Calculated properties

According to PBE0-D3(BJ)//ωB97X-D3(BJ), gaseous MoH4⁺ (quartet, rearranged, cation of: molybdenum tetrahydride) (remark: the doublet is spin-contaminated, so the true gap may differ much) has an electronic energy of the doublet relative to the quartet of 0.27 eV.